Computed values

Q: What does HSE06 give for O replacing As next to a Ga monovacancy in GaAs (gallium arsenide) (charge 0, spin 1, about Cs symmetry, nucleus: As with 4 Ga at 2.45 to 2.48 Å, 4.13 Å from the atom with the most spin, mean of 2 alike) (remark: the isotropic part lacks core polarization; in a test radical the isotropic part was over 25% off the all-electron value)?
A: The ⁷⁵As isotropic hfcc is 13.4 MHz and the axial hyperfine interaction parameter b for ⁷⁵As (where A∥ = a + 2b) is 7.33 MHz.